cubic BN (F-43m, cubic), magnesium–silicon complex (MgB–SiB), lowest-energy structure taken separately for each charge by DFT (r2SCAN) (remark: not checked against measurements) -> defect relaxation volume for q = 0 16.8 Å³, minimum dE_f/dε over defect orientations for biaxial tensile strain in the (001) plane, charge state 0 -655 meV/%, (dE_f/dε_∥)_max over orientations, (001) biaxial strain, tension positive, q = 0 -621 meV/%, rate of change of the formation energy with uniaxial-stress tensile strain along [110], q = 0, lowest value over orientations -349 meV/%, rate of change of the formation energy with uniaxial-stress tensile strain along [110], q = 0, highest value over orientations -299 meV/%
amorphous Ga-Zn oxide (Ga:Zn = 2:1), O atom (bonded to 1 Ga and 3 Zn; 3.16 Å from the defect) at an O vacancy holding two H (charge 0; as two H on metals; the missing O was bonded to 2 Ga and 1 Zn; nearest metals Ga at 2.0 Å, Zn at 2.0 Å, Ga at 2.3 Å, Ga at 3.2 Å and Ga at 3.2 Å) by LAK on r2SCAN geometries (remark: such values missed their lab check; a learned potential made the glass) -> oxygen-17 quadrupolar coupling C_Q 2.51 MHz